compound & space group & system & functional & remark & result & experiment \\
\hline
RhAs & P63/mmc & on the lattice of RhSb & DFT (LDA) & - & computed bandgap 0.0 eV & unstrained RhAs (B31, Pnma): band gap = 0 eV (a metal, no gap) \\
CaLaNi2Si4 & Amm2 & - & DFT (PBEsol) & - & lowest Γ-point phonon frequency excluding acoustic modes (imaginary reported as negative) 120.0 cm^-1 & - \\
TaNbN$_{2}$ & Pmm2, orthorhombic & - & DFT (PBEsol) & without LO-TO splitting & maximum zone-center phonon frequency (no LO-TO splitting) 588 cm^-1 & - \\
HfTaB$_{4}$ & Pmmm, orthorhombic & - & mBEEF & - & DOS near E$_{F}$ (about ±0.2 eV) 0.220 states/eV per atom & - \\
Y$_{3}$IrPd$_{2}$Al$_{3}$ & P$\bar{6}$2m, hexagonal & - & DFT (PBEsol) & - & DOS near E$_{F}$ (about ±0.2 eV) 0.671 states/eV per atom; Voigt–Reuss–Hill shear modulus 31.90 GPa; Hill-averaged Young's modulus 87.16 GPa; stiffness matrix element C11 139.5 GPa; stiffness matrix element C12 79.16 GPa; stiffness matrix element C13 101.1 GPa & - \\
ScPd2InGa2 & P-3m1 & - & PET-OMat-S (machine-learned potential) & - & cell volume per atom 18 Å3/atom & - \\
BaAg$_{5}$ & F$\bar{4}$3m, cubic & - & vdW-DF & - & DOS near E$_{F}$ (about ±0.2 eV) 0.656 states/eV per atom & - \\
B2PAs & P-4m2 & - & HLE17 & - & computed bandgap 1.9 eV & - \\